bare tetragonal SrTiO3(001), SrO-ended, ordered monolayer of the carboxylic acid C7H6O2 (R-COOH → RCOO* + H*, R = phenyl, H* on a surface anion), 3.3 molecules per nm², 1 per cell
functional: r2SCAN+rVV10 on rev-vdW-DF2 geometries
remark: not checked against measurements
reaction energy per molecule relative to the uncoated surface and gas-phase molecules (negative = favorable): -2.73 eV

a-InGaZnO (In:Ga:Zn = 3:1:1), In atom (bonded to 5 O; 2.39 Å from the defect) at interstitial H (charge +1; as a hydroxyl; nearest metals In at 2.4 Å, Zn at 2.6 Å, In at 2.6 Å, In at 2.9 Å and Ga at 3.0 Å)
functional: DFT-r2SCAN
remark: not checked against measurements; a learned potential made the glass; without the cell's charged background, about 0.2 eV higher per unit of positive charge; with the core hole its sign may differ
In 1s BE shift (initial state only) vs. mean In BE of the defect-free film: 0.46 eV
initial-state contribution to the In 1s binding energy shift, referenced to the same atom with no defect present: 0.01 eV

Co(0001) (clean surface), ordered monolayer of the carboxylic acid C12H25NO2 (R-COOH → RCOO* + ½ H2, R = 11-aminoundecyl), 5.44 molecules per nm², 2 per cell
functional: BEEF-vdW on rev-vdW-DF2 geometries
remark: not checked against measurements; uncertain by about 0.2 μB
adsorption-induced change in the spin magnetic moment of the ferromagnetic slab: 0.0 μB per molecule

the reaction CH3OH* → CH3O* + H* on Ir(111) precovered with 3.9 CO per nm², 1.03 nm² cell
functional: harmonic transition-state theory on optB88-vdW//rev-vdW-DF2
remark: the same calculation in rev-vdW-DF2 missed its lab check on clean surfaces' barriers; any barrier to entering the layer is left out
base-10 logarithm of the reaction probability per incident gas molecule at 300 °C, if not blocked by the layer: -4.3

rutile TiO2 (space group P4_2/mnm, #136), Hg_Ti, net spin 0 μB at charge 0 and 1 μB at charge -1, in a metastable form at charge 0
functional: DFT-r2SCAN
remark: one charge is never the lowest (negative U); depends on the cell's size; such values missed their lab check
emission bandwidth at 0 K for electron capture by a center of charge 0: 0.56 eV

gaseous Ru(Me-amd), name: (N,N'-dimethylacetamidinato)ruthenium
functional: G0W0@ωB97X-D3(BJ)//ωB97X-D3(BJ)
remark: not checked against measurements; a ground state's spin is unsure
ionization energy of occupied level 1, counted from the highest, degenerate levels grouped: 6.5 eV
ionization energy of occupied level 2, counted from the highest, degenerate levels grouped: 6.6 eV
ionization energy of occupied level 3, counted from the highest, degenerate levels grouped: 7.1 eV
ionization energy of occupied level 4, counted from the highest, degenerate levels grouped: 7.3 eV
ionization energy of occupied level 5, counted from the highest, degenerate levels grouped: 7.8 eV
ionization energy of occupied level 6, counted from the highest, degenerate levels grouped: 8.1 eV

α-cristobalite SiO2(101) with 4.9 single silanols per nm², reaction Ge-O-H* + LaCp3 → Ge-O-La(C5H5)2* + CpH (next cycle's ligand exchange; following O-H* + GeCl4 → O-GeCl3* + HCl and then O-GeCl3* + H2O → O-GeCl2(OH)* + HCl and then O-GeCl2(OH)* + H2O → O-GeCl(OH)2* + HCl and then O-GeCl(OH)2* + H2O → O-Ge(OH)3* + HCl; the grafted Ge is bonded to one O of the surface), 1.63 nm² cell
functional: HSE06-D3(BJ)//r2SCAN+rVV10 with a ωB97M-V cluster correction
remark: r2SCAN+rVV10 missed its lab check on barriers
ΔE‡ relative to the adsorbed reactants: 0.85 eV
transition-state energy relative to the separated reactants: -0.69 eV
Ea,rev (from adsorbed products): 0.58 eV
effective activation barrier E_eff (maximum height of any state above any preceding state, desorption included): 1.05 eV

β-Si3N4(0001) (OH: 6.0 nm⁻², NH: 6.0 nm⁻²), etch step (*N)Si(OH)3 + H2O(g) + H2O(g) → *NH + H2O(g) + Si(OH)4(g) (H2O breaking the last Si-N back bond, with a second H2O as the proton's relay; once the site has reacted with 2 H2O), 1.50 nm² cell
functional: HSE06-D3(BJ)//r2SCAN+rVV10 with a CCSD(T) cluster correction
remark: r2SCAN+rVV10 missed its lab check on barriers; a higher saddle may lie on the way; the reference surface relaxed to a lower form; the surface is metastable, as it has a lower form
reaction barrier measured from the adsorbed initial state: 2.20 eV
transition-state energy relative to the separated reactants: 1.13 eV
reverse barrier height measured from the adsorbed product state: 2.56 eV

HfF4 (100), reaction Hf(DME)* + 4 F* → Hf vacancy + HfF4(DME)(g) (DME = 1,2-dimethoxyethane) at a top Hf atom (originally bonded to 6 F), 1.52 nm² cell
functional: HSE06-D3(BJ)//r2SCAN+rVV10
remark: not checked against measurements
energy to desorb the etch product: 3.61 eV

reaction Al(dmap)(CH3)2* → Al(dmap)(CH3)* + CH3* on Al-terminated θ-CuAl2(001) precovered with 3.3 dmap per nm², 1.83 nm² cell, dmap: 1-dimethylamino-2-propoxide
functional: harmonic transition-state theory on optB88-vdW//rev-vdW-DF2
remark: the same calculation in rev-vdW-DF2 missed its lab check on clean surfaces' barriers; the surface itself rearranges; the layer rearranges into a higher form than its reference, and a lower one may exist
log10 of the forward rate constant in s⁻¹ at 200 °C: -13.6
log10 of the forward rate constant in s⁻¹ at 300 °C: -9.5
log10 of the forward rate constant in s⁻¹ at 400 °C: -6.6
log10(k_rev/s⁻¹) at 300 °C, per site at unit coverages: 1.7
base-10 logarithm of the reaction probability per incident gas molecule at 300 °C, if not blocked by the layer: -19.9

monoclinic ZrO2, (Mg_Zr + C_O) complex, charge 0, spin 1, on the O site with 3 Zr at a mean 2.09 Å, about C1 symmetry, nucleus: Zr with 6 O at 2.11 to 2.20 Å and 1 C at 2.36 Å, 2.36 Å from the atom with the most spin
functional: DFT-HSE06
CQ(⁹¹Zr): -43.5 MHz
quadrupolar asymmetry parameter ηQ: 0.28
Voronoi spin population of the atom: 0.096 electrons
l = 0 projected spin population in the atom's PAW sphere: 0.016 electrons
spin-up minus spin-down p occupation in the atom's PAW sphere: 0.006 electrons
d contribution to the site's PAW-sphere spin magnetisation: 0.055 electrons

SiO2 on Si0.75Ge0.25(110) biaxially strained to the Si lattice constant, Si dangling bond (backed by three Si, a centre of the Pb family) with added F (charge 0; 0.3 Å into the Si0.75Ge0.25 from the interface; nearest its centre are Si at 0.8 Å, F at 0.8 Å and Si at 2.7 Å) in a stack
functional: PBEsol on HSE06 geometries
remark: atoms' shifts narrowly missed their lab check; one small model of the interface
mean defect-induced chemical shift of the silicon 2p binding energy (initial state, 2 atoms at 4.4 Å from the defect centre): 0.04 eV

a-InGaO (In:Ga = 2:1), Ga atom (with a share of the trapped electrons; neighbours O at 1.90, 1.97 and 1.97 Å; nearest metal In at 3.06 Å; 1.5 Å from the defect) at an O vacancy (charge 0; the missing O was bonded to 2 In and 1 Ga; nearest metals Ga at 1.5 Å, In at 1.9 Å, In at 2.4 Å, In at 3.2 Å and Ga at 3.3 Å)
functional: DFT-r2SCAN
remark: not checked against measurements; a learned potential made the glass; with the core hole its sign may differ
Ga 1s BE shift (initial state only) vs. mean Ga BE of the defect-free film: 0.37 eV
initial-state contribution to the Ga 1s binding energy shift, referenced to the same atom with no defect present: 0.27 eV

single In adatom on 1L-MoSe2
functional: transition-state theory on r2SCAN+rVV10
remark: this method missed its lab check on barriers; the program warned about an electronic state
surface-diffusion hop rate per path, lowest-barrier direction, 25 °C: 4.6e+10 s⁻¹
surface-diffusion hop rate per path, lowest-barrier direction, 100 °C: 9.8e+10 s⁻¹

fluorinated (-111) facet of m-HfO2 (θ_F = 18.3 nm⁻²), surface Hf atom (bonded to 3 O and 4 F, and to F of the adsorbate; 2.1 Å below the adsorbate-free surface's top heavy atom) beside intact adsorbed HF, coverage 0.76 per nm²
functional: r2SCAN ΔSCF on r2SCAN+rVV10 geometries
remark: its lab check passed, but had no case like this; the surface is metastable, as it has a lower form; its calibration, in a metal, may not carry over; a bond of the surface opens; less sure for a transition metal in a compound
EB(Hf 4f7/2) (adsorbate-free surface E_vac = 0, calibrated to one experimental line): 24.90 eV

Sb on Si's site with added H near the interface of nitrided SiO2 on the polar faces of 4H-SiC, 3.1 Å into the 4H-SiC from interface 1, the Si face, (0001), of 4H-SiC against nitrided SiO2
functional: DFT-HSE06
remark: one site in one model; its depth differs with its charge; this method missed its lab check
(+2/0) charge transition level above the VBM of 4H-SiC: 1.10 eV

O out-diffusion at the Al/Ir-terminated IrAl(110) surface, the most weakly bound atom of an adsorbed layer of 5.9 O atoms/nm² (3 per cell), with the others left on the surface, from its most stable site 2.15 to 4.3 Å deep to that up to 2.15 Å deep
functional: BEEF-vdW on rescaled rev-vdW-DF2 geometries
remark: not checked against measurements; a whole plane shifted sideways, so it may depend on the slab's size; the saddle leads to a state with another adatom moved
overall activation barrier Ea (not ZPE-corrected): 0.60 eV

a-GaZnO (Ga:Zn = 1:5), Zn atom (neighbours O at 1.93, 1.96, 1.99 and 2.00 Å; nearest metal Zn at 2.93 Å), defect-free, quenched sample 4
functional: DFT-r2SCAN
remark: not checked against measurements; a learned potential made the glass
Zn 1s BE shift (initial state only) vs. mean Zn BE of the defect-free film: -0.10 eV

oxygen vacancy near the a-La2O3/a-SiO2 interface, 2.9 Å into the amorphous La2O3 from interface 2, at a site bonded to 4 La
functional: DFT-HSE06
remark: one site in one model
total spin magnetization in charge state 0: 0.00 μ_B
shortest La–La internuclear distance across the vacancy with defect charge q = 0: 3.88 Å

*AlHF2 → *AlHF + *F on NiAl(100) (Al-terminated)
functional: rev-vdW-DF2
stretched Al-F bond length in the TS geometry (bond breaking): 3.35 Å
magnitude of the imaginary vibrational wavenumber at the saddle point, slab kept rigid: 58 cm⁻¹
Bader charge on the adsorbate in the transition state (net): -1.61 e
ZPE correction to Ea,fwd: -0.03 eV

surface reaction CO(ad) → C(ad) + O(ad) on Ru(0001) with coadsorbed fluorine at 11.8 atoms/nm², 1.02 nm² cell
functional: rev-vdW-DF2
remark: not checked against measurements
energy of reaction with all species adsorbed separately: 1.78 eV

F⁻/NH4⁺ attack on the Si–N bond of Si(OSiH3)2(NH2)–NHSiH3 (SiON cluster model) in water, 3 further explicit waters, etchant at 1 mol/L, its parts already together, an alternative to the lowest path found, associative path
functional: PBE0-D3(BJ)/SMD//B3LYP-D4
remark: this method missed its lab check; ωB97M-V's Si-N barriers are far below those from measured etch rates
ΔG‡ at 25 °C (maximum rise in G from the reactants or any prior minimum): 44.1 kJ mol⁻¹

reaction Pt(CH2)(CH3)2(Cp)* → Pt(CH3)2(Cp)* + CH2* on Pt(111)
functional: r2SCAN+rVV10//rev-vdW-DF2
remark: the same calculation in rev-vdW-DF2 missed its lab check; an adsorbate's ring lies on the surface, and has nearly left its metal
intrinsic activation energy of the surface step, from the adsorbed reactant: 0.23 eV

theta-Al2O3, (v_Al + N_O) complex, charge +3, spin 1/2, on the Al site with 4 O at a mean 1.77 Å and the O site with 3 Al at a mean 1.83 Å, about Cs symmetry, nucleus: O with 3 Al at 1.78 to 1.86 Å, 3.75 Å from the atom with the most spin
functional: DFT-HSE06
¹⁷O principal hyperfine coupling constant (smallest in magnitude): -4.50 MHz
oxygen-17 hyperfine interaction tensor eigenvalue with the middle absolute value: -4.51 MHz
¹⁷O A-tensor eigenvalue of largest magnitude: -9.41 MHz
core contribution to the ¹⁷O Fermi contact term: 1.14 MHz